Simulation summary

crystal  system  theory  kinetic energy of the CuCl along the normal (at 16.43 fs) [eV]  kinetic energy of the CuCl along the normal (at 33.85 fs) [eV]  kinetic energy of the CuCl along the normal (at 54.49 fs) [eV]  kinetic energy of the CuCl along the normal (at 76.49 fs) [eV]  kinetic energy of the CuCl along the normal (at 97.16 fs) [eV]  kinetic energy of the CuCl along the normal (at 120.81 fs) [eV]
initially clean Cu(111) with 9.1 Cl atoms added per nm²  recoil ejection of CuCl from the surface, CuCl with its shared ligands kicked outward normal to the surface, its Cu bonded to 9 surface Cu and 2 surface Cl atoms, its Cl atoms making 2 bonds to surface Cu, Cu 1.60 Å under the uppermost atom, 0.66 nm², 0 K, one run at 5.297 eV recoil  r2SCAN molecular dynamics  4.68  3.70  3.16  2.85  2.46  1.97